When gaseous CdBr2 in the saturated vapor over solid CdBr2 (layered structure, space group R-3m, 1 formula unit per primitive cell) is calculated with PBE0-D4//rev-vdW-DF2 (remark: the same calculation in rev-vdW-DF2 missed its lab check on differences between like compounds; melting and decomposition are ignored; the volume may be wrong, to judge by measurements), the mole fraction (at the temperature where the vapor pressure is 1 Torr) is 1.